{"formula": "Pb2TiOF6", "sg": "P1", "case": "(011) surface", "xc": "DFT-r2SCAN", "E_surf [J m-2]": 0.4}
{"formula": "8H-silicon carbide", "case": "(11-20) surface", "observed": "SiC (phase not stated): ionisation energy = 6.46 eV (p-type; sum of electron affinity and band gap)", "xc": "r²SCAN+rVV10", "valence band maximum below the vacuum level [eV]": 5.6}